formula & case & functional & remark & Bader charge transfer from defect to electrode, in electrons gained by the electrode & Q_Bader(Cl) [e] \\
\hline
Cl replacing O in the TiN(001) / a-Ta₂O₅ / TiN(001) stack with 5.2 O atoms per nm² in excess & site coordinated to 1 Ta and 1 Ti, 2.2 Å from the electrode's surface plane at interface 1, 8.6×10¹³ cm⁻² & DFT (PBEsol) & one site in one model & 0.37 & -0.58 \\